Calculated properties

Formula  Functional  Remark  Distance to the nearest W atom (at the easiest hop's saddle) [Å]  Height above the clean surface's outermost atom (at the easiest hop's saddle) [Å]  Bader charge (at the easiest hop's saddle) [e]  Magnitude of its Hirshfeld spin moment (at the easiest hop's saddle) [μB]
individual Mo atom on the (100) surface of W  r2SCAN+rVV10  the slab's magnetism may be an artefact  2.31  1.11  -0.09  0.38